| formula | case | theory | remark | transition level above valence band of Si0.75Ge0.25 (+1/-1) [eV] |
|---|---|---|---|---|
| interstitial hydrogen near the interface of SiO2 with Si0.75Ge0.25(001) pseudomorphically strained to Si | 0.9 Å into the Si0.75Ge0.25 from interface 2, bonded to 2 Si at charge +1, bonded to 1 Si at charge -1 | TASK | one site in one model; the same calculation in HSE06 missed its lab check | 0.43 |